Crystal; Symmetry; Method; G [GPa]; Young's modulus of elasticity [GPa]; Transverse contraction ratio; Theoretical density [g cm⁻³]; Hydrostatic bulk modulus [GPa]; A^U
Zr3Ru2Pd; P4/mmm; r2SCAN meta-GGA; 56.5; 153; 0.35; 9.08; 173; 0.45
SnTiV2; P4_2/mmc; r2SCAN meta-GGA; 57.6; 148; 0.28; 6.65; 113; 0.33
Ca2HfO6Ti; P2_1/c; r2SCAN meta-GGA; 105; 263; 0.26; 5.61; 180; 0.06
Ru3W; P-6m2; r2SCAN meta-GGA; 144; 377; 0.31; 14.3; 327; 0.15
EuGe3Pd; I4mm; r2SCAN meta-GGA; 31.7; 84.6; 0.34; 7.87; 85.9; 0.10
OScTiZr2; P4/mmm; r2SCAN meta-GGA; 71.3; 179; 0.25; 5.44; 121; 0.20
AlCo2Ir2Ti2Zn; P-4m2; r2SCAN meta-GGA; 85.1; 224; 0.32; 10.7; 203; 1.3
Ni2O6PdTi; R3; r2SCAN+U; 92.0; 241; 0.31; 6.01; 210; 0.18
CaFeSi; P4/nmm; r2SCAN meta-GGA; 43.7; 106; 0.22; 3.57; 62.2; 0.56
AgCaF6Sc; P4_2nm; r2SCAN meta-GGA; 16.2; 45.0; 0.39; 3.68; 65.2; 4.2
CuNiMnS4; Imma; r2SCAN meta-GGA; 40.8; 107; 0.31; 4.49; 95.7; 0.34
Ir2Nb3Rh; P4/mmm; r2SCAN meta-GGA; 99.2; 264; 0.33; 13.4; 261; 1.1
Mn3ZnCN; P-3m1; r2SCAN meta-GGA; 101; 244; 0.21; 6.61; 140; 0.01
Ag4AlZn4; I4/mmm; r2SCAN meta-GGA; 31.7; 86.6; 0.36; 8.56; 106; 4.0
Mn3Ni2Si; Fd-3m; r2SCAN meta-GGA; 89.9; 221; 0.23; 6.77; 136; 0.01
Hf2Pd2Zn3; C2/m; r2SCAN meta-GGA; 58.8; 155; 0.32; 11; 142; 0.25